{"formula": "ZnWN2", "sg": "P63mc", "case": "N 1s core level, reference: TiN, in space group 225", "xc": "r2SCAN meta-GGA", "binding energy below the Fermi energy [eV]": 397.72, "BE shift [eV]": 0.55, "ΔBE (initial-state contribution) [eV]": 0.30, "final-state screening contribution to the chemical shift [eV]": 0.25}
{"formula": "1T-PtSe2", "case": "Se 3d5/2 core-level photoemission", "xc": "HSE06 hybrid DFT", "binding energy below the Fermi energy [eV]": 54.03}